DFT results

binary-encounter-Bethe (BEB) theory on Hartree-Fock orbitals with an ωB97M-V threshold predicts that gaseous TiCl3I (name: trichloroiodotitanium) (remark: not checked against measurements; Hartree-Fock's electronic state may differ from DFT's) has an electron-impact TICS at 12 eV of 0.767 Å², an electron-impact TICS at 15 eV of 2.59 Å², an electron-impact TICS at 20 eV of 6.96 Å², an electron-impact TICS at 30 eV of 12.2 Å², an electron-impact TICS at 50 eV of 16.1 Å² and an electron-impact TICS at 70 eV of 16.6 Å². RPBE//r²SCAN+rVV10 predicts that the reaction O-H* + SiMe3(NMe2) → O-SiMe3* + HNMe2 (first ligand exchange) on dried amorphous SiO2, with strained, exposed Si and 1.4 free OH per nm² (1.45 nm² cell) (remark: not checked against measurements; a more strongly bound state lies off this path; one patch of a glass that a learned potential made) has an E_ads of the unreacted molecule (negative = bound) of 0.21 eV. B3LYP-D4/C-PCM with no outer waters predicts that aqueous-phase [MoO2(C6H5O2)(OH)(H2O)] (distorted octahedral, singlet, ligand bound by 1 phenolic O and 1 phenolic OH, protonated at coordinated phenolic O; ligand, in any protonation state: catecholate) has a highest harmonic vibrational frequency of 3819 1/cm. r²SCAN-D4//ωB97X-D3(BJ) gives the dissociative attachment process e + AlHFCl → H + AlFCl⁻ in the gas phase (remark: not checked against measurements) a thermodynamic threshold (T = 0 K) of 1.46 eV. r²SCAN with semicore states gives an O atom (bonded to 1 In and 3 Zn at 1.90 to 2.15 Å) in amorphous indium gallium zinc oxide with an atomic ratio of In:Ga:Zn = 1:3:6 (non-defective cell, melt-quench realization 4) (remark: such values missed their lab check; a learned potential made the glass) a ¹⁷O QCC (C_Q) of -3.10 MHz. LAK + Landauer transport gives the H interstitial at the (101)[010] symmetric tilt GB of θ-CuAl2 (areal solute density 4.34 atoms/nm²) (remark: the same calculation in r2SCAN missed its lab check on pure metals' clean boundaries; a lower structure of the clean boundary exists) a ΔRA relative to the clean boundary of 0.305 fΩ m², a resistance–area product (RA) of 0.983 fΩ m², a mean electron reflection probability of 48.5 % and a Landauer conductance per unit cross-sectional area of 0.4934 ×10¹⁵ S/m². B2GP-PLYP-D3(BJ)//ωB97X-D3(BJ) predicts that the dissociative attachment process e + ScCl2 → Cl + ScCl⁻ in the gas phase (remark: not checked against measurements) has a thermodynamic threshold (T = 0 K) of 3.84 eV. r²SCAN with a full core hole gives an O atom (neighbours In at 2.07 Å (which has 6 O), In at 2.11 Å (5 O), In at 2.12 Å (5 O)) in amorphous In-Ga-Zn oxide (In:Ga:Zn = 2:1:1) (defect-free, quenched sample 4, 1 eV broadening, energy scale calibrated to ZnO's measured peak) (remark: not checked against measurements; a learned potential made the glass) an oxygen K-edge photoabsorption cross section at peak 1 of 4 of 0.91 Mb, an O K-edge XANES peak height (absolute cross section, 2nd of 4 peaks) of 0.63 Mb, an O K-edge NEXAFS cross section at the 3rd of 4 maxima of 0.59 Mb and a cross section at the 4th of 4 maxima in the O K-edge XANES of 0.53 Mb. r2SCAN gives a Zn atom (bonded to 4 O; 3.47 Å from the defect) at an O vacancy (charge +2; the missing O was bonded to 1 In, 1 Ga and 1 Zn; nearest metals In at 2.2 Å, Zn at 2.3 Å, Ga at 2.8 Å, Zn at 3.1 Å and Zn at 3.4 Å) in amorphous In-Ga-Zn oxide (In:Ga:Zn = 1:1:4) (remark: such values missed their lab check; a learned potential made the glass) a ⁶⁷Zn quadrupolar coupling constant C_Q of 25.2 MHz and an asymmetry ηQ of the quadrupole coupling tensor of 0.47. HISS + one-dimensional multiphonon theory with HSE06 coupling gives S on Si's site next to interstitial Ni in diamond cubic Si in Fd-3m (net spin 0 μB at charge 0 and 1 μB at charge -1, in a metastable form at charge 0) (remark: it has rearranged away from the named sites; other routes probably dominate; such values missed their lab check badly, and real capture can be far faster) a direct non-radiative multiphonon capture cross-section for electrons at 300 K, defect initially in charge state 0 of 2e-19 cm². HSE06//r²SCAN+rVV10 predicts that amorphous HfO2 with an initial OH coverage of 6.7 nm⁻², after substitution of 0.8 OH/nm² by Cl (lateral cell area of 1.20 nm²) (remark: one patch of a glass that a learned potential made) has a highest occupied energy level in the top half of the slab with respect to vacuum of -7.00 eV and a LUMO level of the upper half of the slab relative to vacuum of -1.60 eV. ωB97M-V//ωB97X-D3(BJ) predicts that the gas-phase dissociation SiBr(NMe2)⁺ → SiBr⁺ + NMe2 (remark: not checked against measurements) has an E_diss at 0 K of 2.61 eV. r²SCAN+rVV10 gives an R-type BN bilayer whose stacking order changes from Ab Bc to Ab Ca as one layer slides over the other (under 0.5 GPa of vertical compressive stress, atomic planes lettered upward, capitals mark anions) (remark: this method missed its lab check) a shear DW width (FK model) of 6.38 nm. transition-state theory on r²SCAN+rVV10 predicts that the reaction O-[C3H9Si]* + MoCl5 → O-MoCl4* + [C3H9Si]Cl at a full inhibitor layer of (dimethylamino)trimethylsilane (bound by SiMe3(NMe2) + H* → SiC3H9* + C2H7N; 3.0 per nm²), less one molecule per cell, on hydroxylated m-ZrO2(-111) with 4.5 bridging OH/nm² (at a gas pressure of 10 Pa, in a 1.33 nm² simulation cell) (remark: not checked against measurements; an unconfirmed saddle; other bonds change too; with estimated vibrations) has a log10 of the net rate per site in s⁻¹ at 250 °C, ignoring competing reactions of 1.2, a log10 of the net rate per site in s⁻¹ at 400 °C, ignoring competing reactions of 3.4 and a log10 of the net rate per site in s⁻¹ at 550 °C, ignoring competing reactions of 3.0. ωB97M-V/C-PCM//B3LYP-D4 gives the aqueous oxidation of the Ge-H bond of Ge(GeH3)F2-H (a cluster model of germanium) by peracetic acid (3 further explicit waters, etchant at 1 mol/L, one-step oxidation) (remark: this method missed its lab check; probably too high, as this functional overestimates saddles with a long O-O bond) a Gibbs energy of the transition state relative to the separated reactants (2 Ge-O bonds form, H-O forms, Ge-H breaks, O-O breaks and 2 H transfers, 25 °C) of 142.9 kJ/mol. DD-PBE0 on HSE06 geometries gives substitutional Ni on the Ga site (Ni(Ga)) in monoclinic Ga2O3 (charge -1, spin 1, on the Ga site with 6 O at a mean 2.00 Å, about Cs symmetry, nucleus: Ni with 6 O at 2.01 to 2.14 Å, part of the defect and with the most spin) (remark: not checked against measurements) a nuclear quadrupole coupling constant e²qQ/h of ⁶¹Ni of -8.29 MHz. RPBE-D3//r²SCAN+rVV10 predicts that atomic O adsorbed on bare zinc-blende ZnS(110) (surface coverage 0.82 /nm²) (remark: the same calculation in r2SCAN+rVV10 missed its lab check; a bond of the surface opens) has an Ead (negative values indicate attraction to the surface) of -2.93 eV and an adsorption energy relative to ½ O2 of -0.03 eV. optB88-vdW//rev-vdW-DF2 predicts that Ru(10-11) with adsorbed CHCCHCO (remark: the same calculation in rev-vdW-DF2 missed its lab check on binding energies) has a Gibbs free energy change on adsorption (harmonic) at 200 °C and 10 Pa of -3.40 eV, a Gibbs free energy change on adsorption (harmonic) at 300 °C and 10 Pa of -3.07 eV and a Gibbs free energy change on adsorption (harmonic) at 400 °C and 10 Pa of -2.75 eV. r²SCAN+rVV10 gives one Au atom on free-standing monolayer h-BN with a divacancy (where it lands) (remark: this method missed its lab check) a normal distance to the central plane of the 2D layer of 0.52 Å. LAK on r²SCAN geometries gives an O atom (bonded to 3 In and 1 Ga; 2.89 Å from the defect) at interstitial H (charge +1; as a hydroxyl; nearest metals In at 2.6 Å, In at 2.7 Å, In at 2.8 Å, Ga at 2.8 Å and Zn at 2.9 Å) in amorphous InGaZnO4 (cooled at 270 K/ps) (remark: such values missed their lab check; a learned potential made the glass; includes a lasting rearrangement of the glass) a ¹⁷O QCC (C_Q) of 1.87 MHz. r²SCAN+rVV10 predicts that an F atom (in C4F6, which has no bond to the surface; bonded to C; F-C 1.34 Å; one of 4 alike) of reacted octafluorocyclobutane (split into C4F6 (with no bond to the surface) and 2 × F (on Si)) on clean NiSi(010) (Pnma setting, b the shortest axis) (at a coverage of 0.89/nm²) (remark: the thin slab distorts; the surface is metastable, as it has a lower form; other products may be lower) has a z coordinate relative to the highest non-hydrogen atom of the slab without adsorbate of 4.7 Å. harmonic transition-state theory on RPBE//rev-vdW-DF2 predicts that the reaction Rh(MeCp)(chd)* → Rh(chd)* + (MeCp)* on Rh(111) (chd: 1,3-cyclohexadiene) (remark: the path may rise further; only an estimate, as no saddle converged) has a log10 of the reverse rate constant in s⁻¹ at 300 °C, per site at unit coverages of -5.7 and a log10 of the reaction probability per gas-surface collision at 300 °C of -13.5. ωB97M-V//ωB97X-D3(BJ) predicts that gaseous FeI2⁺ (sextet, cation of: iron diiodide) (remark: the quartet is spin-contaminated, so the true gap may differ much; a ground state's spin is unsure) has an Eel(quartet) − Eel(sextet) of 0.06 eV. harmonic transition-state theory on rev-vdW-DF2 gives Cl loss from SiCl3N(C(CH3)(NCH(CH3)2))(CH(CH3)2)* to give SiCl2N(C(CH3)(NCH(CH3)2))(CH(CH3)2)* + Cl* on CoSi(100) (Co/Si-terminated) (remark: this method missed its lab check on barriers; a lower, chelated state may have been missed) a 200 °C forward rate constant, log10(k/s⁻¹) of 7.6, a 300 °C forward rate constant, log10(k/s⁻¹) of 8.5 and a 400 °C forward rate constant, log10(k/s⁻¹) of 9.2. r²SCAN+rVV10 predicts that a 3-atom Mo cluster on bare Si0.5Ge0.5(100), with buckled dimers (p(2×2)) (no chemical reaction with the support) (remark: this method missed its lab check; an atom lies within the surface; may include a change of the surface itself; rests on an intact structure that is metastable against reacting with the surface; the flat form isn't level) has an energy of the heaped or upright form less the flat-lying form of -0.25 eV. a collision-limit estimate on ωB97M(2)//PBE0-D3(BJ) with Lindemann falloff gives the gas-phase reaction AlH2Br → AlHBr + H (remark: not checked against measurements) a log10 of the upper-bound rate coefficient in s⁻¹ (300 °C, 100 Pa N2 buffer gas) of -19.5. r²SCAN+rVV10 predicts that a full inhibitor layer of hexafluoroacetylacetone (enol) (bound by Hhfac → C5HO2F6* + ½ H2) on clean molybdenum (110) surface (1.54 nm² periodic slab, molecular surface concentration 2.6 nm⁻²) has a ⟨d(O–Mo)⟩ for bonds to the surface of 2.14 Å, a ⟨d(C–Mo)⟩ for bonds to the surface of 2.35 Å, a ⟨d(F–Mo)⟩ for bonds to the surface of 2.43 Å, a mean Bader charge of the largest adsorbed fragment of a molecule of -1.80 e and a change in surface dipole moment per simulation cell from the uninhibited surface (positive when its positive end faces outward) of -0.35 e Å. harmonic transition-state theory on RPBE//rev-vdW-DF2 predicts that the CH3C(C)CH* fragmentation step giving CH3CC* + CH* on an W(110) slab has a 200 °C forward rate constant, log10(k/s⁻¹) of 7.7, a 300 °C forward rate constant, log10(k/s⁻¹) of 8.6, a 400 °C forward rate constant, log10(k/s⁻¹) of 9.2 and a log10 of the reverse rate constant in s⁻¹ at 300 °C, per site at unit coverages of -2.5. DD-RSH-CAM predicts that interstitial N in HfZrO4 in Cmmm (remark: a lower state may be missing; a charge may not be stable; this method missed its lab check) has a (2+/+) thermodynamic transition level above the valence band edge of 2.57 eV, a (2+/+) thermodynamic transition level below the conduction band edge of 3.88 eV, a (+/0) thermodynamic transition level above the valence band edge of 2.76 eV and a (+/0) thermodynamic transition level below the conduction band edge of 3.69 eV. rev-vdW-DF2 predicts that TiH(NH2)Cl adsorbed on the N/Ti-terminated TiN(100) surface (remark: this method missed its lab check) has a formation energy w.r.t. Ti(s) + HCl(g) + NH3(g) + H2(g) of -3.52 eV. r2SCAN predicts that (11-22)/(11-22) symmetric tilt interface with common [1-100] axis between two grains of hcp Os (remark: not checked against measurements) has a work of separation into two free surfaces of 7.27 J/m2. r²SCAN+rVV10 predicts that zinc blende AlN with Nd on 8.33% of the cation sites (stress-free, one quasi-random Al44Nd4N48 cell) (remark: not checked against measurements) has an energy above the wurtzite phase of 49.3 meV per formula unit.